First-principles data

PbBi2Te2Se2 [R-3m] by DFT-HSE06 => calculated min. direct gap 0.60 eV
MoO3 [Cmcm] by r²SCAN, of the electrons alone, at long wavelengths => linear birefringence 0.516, optical index n 2.277; vs expt.: MoO3 (Pnma): refractive index 2.3
NbRhSb [#62] by DFT-r2SCAN => volume per atom 17.8 Å³/atom
Ca3Ni4In4 [#217] by anisotropic Eliashberg theory in PBEsol => anisotropic Eliashberg Tc 0.0 K
Li2GeS3 [#9] by DFT-HSE06 => calculated bandgap energy 3.62 eV
CsZnPS4 [#82] by r²SCAN+rVV10 => volume per atom 26.8 Å³/atom
PbZrO3 [R3c] by r²SCAN, for one domain at 0 K => absolute value of the piezoelectric charge constant d33 along the c axis 25.8 pC/N
Sr2BiNbO6 [#7] by DFT-HSE06 => volume per atom 14.9 Å³/atom
Ti3Sn4Ge2F24 [#5] by rev-vdW-DF2 => mass per unit volume 4.05 g/cm^3, energy above the convex hull of competing phases -3 meV per atom
KBi [Cmcm] by r²SCAN with spin-orbit coupling => E_inv (r2SCAN, negative for inverted bands) -0.32 eV
HgAlS2 [Amm2] by r²SCAN+rVV10 => volume per atom 23.9 Å³/atom
NaSn2As2 [#166] by phonons alone in PBEsol, at 300 K => 300 K mean free path of conduction electrons 3.8 nm
PdBe12 [#139] by DFT-r2SCAN => RMS Fermi velocity vF,rms 6.23 10⁵ m/s, maximum-to-minimum plasma frequency ratio 1.29
Li3Zn [#115] by DFT-r2SCAN => volume per atom 17.0 Å³/atom
GdHf3H8 [#221] by DFT-r2SCAN => formation enthalpy -0.56 eV per atom
PrPt4B [#191] by DFT-PBEsol => formation enthalpy -0.78 eV per atom